Crystal, Symmetry, Case, Theory, Remark, Result
P63mc ZnO containing 2.6×10²¹ cm⁻³ of Zr_Zn substitutional defects (6.25% of Zn sites), -, "periodically repeated neutral dopants, lattice constants fixed at the undoped r2SCAN values, no SOC", LAK on r²SCAN geometries, the same calculation in HSE06 missed its lab check, calculated change in the band gap (undoped host with as many electrons in jellium) -0.065 eV; rise of the absorption edge (undoped host with as many electrons in jellium) 2.681 eV; optical effective mass (undoped host with as many electrons in jellium) 0.695 m_e; unscreened plasma energy (undoped host with as many electrons in jellium) 3.24 eV
monoclinic HfO2, P21/c, "C on O's site next to N on O's site, charge +1, on the O site with 3 Hf at 2.04 to 2.14 Å", r2SCAN, such values missed their lab check, initial-state O 1s binding-energy shift from the perfect crystal (one atom 3.3 Å from the defect's centre) 0.56 eV; initial-state O 1s binding-energy shift from the perfect crystal (one atom 3.5 Å from the defect's centre) 0.21 eV; initial-state O 1s binding-energy shift from the perfect crystal (one atom 3.6 Å from the defect's centre) 0.30 eV; initial-state O 1s binding-energy shift from the perfect crystal (one atom 3.9 Å from the defect's centre) 0.38 eV; initial-state O 1s binding-energy shift from the perfect crystal (one atom 4.3 Å from the defect's centre) 0.39 eV